DFT results

## tetragonal Ti-Fe-Ir compound Ti3FeIr2 in P4/mmm, (101) facet, 14.0 Å thick layer
HSE results
N(E) within ~0.2 eV of EF: 0.368 states/eV per atom

## orthorhombic As4B2In3P in Imm2, (010) facet, 7.6 Å thick layer
r²SCAN+D4 results
N(E) within ~0.2 eV of EF: 0.132 states/eV per atom

## tetragonal hafnium tantalum nitride Hf4TaN4 in I4/m, (101) facet, 11.4 Å thick layer
HSE results
N(E) within ~0.2 eV of EF: 0.356 states/eV per atom

## TaNbW2 in P4/mmm, (110) surface, 6.8 Å film
HSE results
N(E) within ~0.2 eV of EF: 0.773 states/eV per atom

## HfAg3 in P4/nmm, (100) surface, 9.6 Å film
GGA-PBEsol results
N(E) within ~0.2 eV of EF: 0.459 states/eV per atom

## tetragonal vanadium telluride VTe4 in P4/nbm
HSE06+D3(BJ) results
N(E) within ~0.2 eV of EF: 0.119 states/eV per atom
degree of spin polarisation around EF: 25.71 %
maximum atom-resolved spin moment: 2.001 μB

## NbO-type tungsten mononitride
rMS-RPBEl results
N(E) within ~0.2 eV of EF: 0.273 states/eV per atom

## orthorhombic titanium selenide Ti3Se in Cmcm, (010) facet, 9.4 Å thick layer
mBEEF results
N(E) within ~0.2 eV of EF: 1.083 states/eV per atom

## tetragonal Pu-In compound PuIn in P4/mmm, (110) facet, 8.8 Å thick layer
LDA results
N(E) within ~0.2 eV of EF: 3.391 states/eV per atom
degree of spin polarisation around EF: 76.24 %
maximum atom-resolved spin moment: 5.052 μB

## Ta2WB2 in P4/mbm, (100) surface, 15.2 Å film
AM05 results
N(E) within ~0.2 eV of EF: 0.415 states/eV per atom

## CoAgCu in C2/m
vdW-DF2 results
N(E) within ~0.2 eV of EF: 0.790 states/eV per atom
degree of spin polarisation around EF: -56.55 %
maximum atom-resolved spin moment: 1.530 μB

## La-Sn compound LaSn, thin film exposing the (001) face, thickness ≈ 13 Å, Ba substituted for the outermost La
GGA-PBEsol results
N(E) within ~0.2 eV of EF: 0.904 states/eV per atom